Cs₄CrTe₄ (110) (I-42m), d_slab = 10.6 Å
functional: DFT (r2SCAN)
surface energy γ: 0.2 J m⁻²

Ba₂NiO₄ (001) (I4/mmm), d_slab = 6.4 Å
functional: hybrid DFT (HSE06)
workfunction: 3.9 eV